Computed values

CdGa4As4S [R3m] by r2SCAN (remark: signs depend on the cell's orientation) -> Pockels tensor component r33 -2.86 pm/V, Pockels tensor component r22 2.15 pm/V, Pockels tensor component r51 1.72 pm/V, Pockels tensor component r13 1.64 pm/V
AsTeSe2 [P1] by r2SCAN and r2SCAN+rVV10 (remark: signs depend on the cell's orientation) -> Pockels tensor component r22 -0.44 pm/V, Pockels tensor component r61 -0.42 pm/V, Pockels tensor component r23 0.28 pm/V, Pockels tensor component r51 0.26 pm/V, Pockels tensor component r42 0.20 pm/V, Pockels tensor component r13 0.09 pm/V
orthorhombic Ag₃NbTe₂S₂ [No. 35] by r2SCAN and r2SCAN+rVV10 (remark: signs depend on the cell's orientation) -> Pockels tensor component r51 -1.61 pm/V, Pockels tensor component r33 1.19 pm/V, Pockels tensor component r13 -0.36 pm/V, Pockels tensor component r42 -0.23 pm/V, Pockels tensor component r23 -0.01 pm/V
tetragonal ordered Cd₀.₅Zn₀.₅Se [No. 115] by r2SCAN and r2SCAN+rVV10 (remark: signs depend on the cell's orientation) -> Pockels tensor component r51 3.24 pm/V, Pockels tensor component r13 2.84 pm/V
monoclinic NH₄BAsO₄F [No. 9] by r2SCAN and r2SCAN+rVV10 (remark: signs depend on the cell's orientation) -> Pockels tensor component r23 -0.97 pm/V, Pockels tensor component r11 0.56 pm/V, Pockels tensor component r13 -0.55 pm/V, Pockels tensor component r51 -0.46 pm/V
Li4Zn(NH2)6 [C2221] by r2SCAN (remark: signs depend on the cell's orientation) -> Pockels tensor component r63 -1.74 pm/V, Pockels tensor component r52 -1.46 pm/V, Pockels tensor component r41 -1.10 pm/V
orthorhombic MgScO(BO₃) [No. 26] by r2SCAN (remark: signs depend on the cell's orientation) -> Pockels tensor component r33 -2.21 pm/V, Pockels tensor component r51 0.98 pm/V, Pockels tensor component r42 -0.87 pm/V, Pockels tensor component r13 0.81 pm/V, Pockels tensor component r23 -0.21 pm/V
Ga3AlN4 [Cm] by r2SCAN (remark: signs depend on the cell's orientation) -> Pockels tensor component r53 0.21 pm/V, Pockels tensor component r23 -0.09 pm/V, Pockels tensor component r42 0.05 pm/V, Pockels tensor component r31 -0.01 pm/V
orthorhombic Sr₂ZnSbP [No. 36] by r2SCAN and r2SCAN+rVV10 (remark: signs depend on the cell's orientation) -> Pockels tensor component r51 -1.24 pm/V, Pockels tensor component r42 0.86 pm/V, Pockels tensor component r13 -0.73 pm/V, Pockels tensor component r33 0.31 pm/V, Pockels tensor component r23 0.18 pm/V
monoclinic La₂Bi₄O₉ [No. 5] by r2SCAN (remark: signs depend on the cell's orientation) -> Pockels tensor component r41 -0.91 pm/V, Pockels tensor component r52 -0.68 pm/V
monoclinic Se₂S [No. 5] by r2SCAN and r2SCAN+rVV10 (remark: signs depend on the cell's orientation) -> Pockels tensor component r52 -0.74 pm/V, Pockels tensor component r41 -0.74 pm/V
monoclinic Ca₄YO(BO₃)₃ [No. 8] by r2SCAN (remark: signs depend on the cell's orientation) -> Pockels tensor component r53 0.83 pm/V, Pockels tensor component r13 0.73 pm/V, Pockels tensor component r23 -0.65 pm/V, Pockels tensor component r51 0.42 pm/V
Y4Al4O11 [Pm] by r2SCAN (remark: signs depend on the cell's orientation) -> Pockels tensor component r21 0.88 pm/V, Pockels tensor component r62 -0.86 pm/V, Pockels tensor component r23 -0.38 pm/V, Pockels tensor component r42 0.26 pm/V
LaSiBO5 [P31] by r2SCAN (remark: signs depend on the cell's orientation) -> Pockels tensor component r33 0.61 pm/V, Pockels tensor component r11 -0.44 pm/V, Pockels tensor component r22 -0.37 pm/V, Pockels tensor component r51 -0.28 pm/V, Pockels tensor component r13 0.11 pm/V, Pockels tensor component r41 -0.08 pm/V
monoclinic Cu₂ZnSiTe₂Se₂ [No. 5] by r2SCAN (remark: signs depend on the cell's orientation) -> Pockels tensor component r32 4.10 pm/V, Pockels tensor component r43 3.91 pm/V, Pockels tensor component r41 3.23 pm/V, Pockels tensor component r52 2.66 pm/V, Pockels tensor component r63 2.65 pm/V, Pockels tensor component r22 2.26 pm/V
orthorhombic BaGeSe₂ [No. 26] by r2SCAN and r2SCAN+rVV10 (remark: signs depend on the cell's orientation) -> Pockels tensor component r51 5.27 pm/V, Pockels tensor component r13 2.69 pm/V, Pockels tensor component r33 1.12 pm/V, Pockels tensor component r42 0.90 pm/V, Pockels tensor component r23 0.32 pm/V
low quartz (SiO₂) by r2SCAN (remark: signs depend on the cell's orientation) -> Pockels tensor component r11 -0.28 pm/V, Pockels tensor component r41 -0.07 pm/V
Rb3Nb(O2)4 [I-42m] by r2SCAN (remark: signs depend on the cell's orientation) -> Pockels tensor component r63 1.83 pm/V, Pockels tensor component r41 0.39 pm/V
CuGaSnSe4 [I-4] by r2SCAN and r2SCAN+rVV10 (remark: signs depend on the cell's orientation) -> Pockels tensor component r41 5.63 pm/V, Pockels tensor component r63 4.89 pm/V, Pockels tensor component r51 -1.40 pm/V, Pockels tensor component r13 -1.11 pm/V
monoclinic Ba₈In₈O₁₉ [No. 8] by r2SCAN (remark: signs depend on the cell's orientation) -> Pockels tensor component r53 -0.98 pm/V, Pockels tensor component r42 0.91 pm/V, Pockels tensor component r11 -0.51 pm/V, Pockels tensor component r62 0.37 pm/V
triclinic ZnInGaSe₂S₂ [No. 1] by r2SCAN (remark: signs depend on the cell's orientation) -> Pockels tensor component r32 -0.35 pm/V, Pockels tensor component r51 0.31 pm/V, Pockels tensor component r13 0.29 pm/V, Pockels tensor component r22 -0.28 pm/V, Pockels tensor component r12 0.23 pm/V, Pockels tensor component r21 0.22 pm/V
tetragonal CaSnO₂S [No. 99] by r2SCAN (remark: signs depend on the cell's orientation) -> Pockels tensor component r33 4.10 pm/V, Pockels tensor component r13 1.82 pm/V, Pockels tensor component r51 1.73 pm/V
orthorhombic SbO(AsO₄) [No. 19] by r2SCAN (remark: signs depend on the cell's orientation) -> Pockels tensor component r63 -0.57 pm/V, Pockels tensor component r52 0.17 pm/V, Pockels tensor component r41 0.00 pm/V
rhombohedral LaWN₃ [No. 161] by r2SCAN (remark: signs depend on the cell's orientation) -> Pockels tensor component r51 -16.4 pm/V, Pockels tensor component r33 -16.2 pm/V, Pockels tensor component r13 -7.72 pm/V, Pockels tensor component r22 -7.30 pm/V